r2SCAN+rVV10 on rescaled r2SCAN geometries predicts that a F interstitial defect in zirconium (No. 194) (HF and H2 partial pressures of 1 bar each, compound formation neglected) (remark: not checked against measurements; beyond the dilute limit, so only a formal value) has a log₁₀ solubility of F (F/host atomic ratio) at 100 °C of 16.9, a log₁₀ solubility of F (F/host atomic ratio) at 400 °C of 7.4 and a log₁₀ solubility of F (F/host atomic ratio) at 800 °C of 3.1.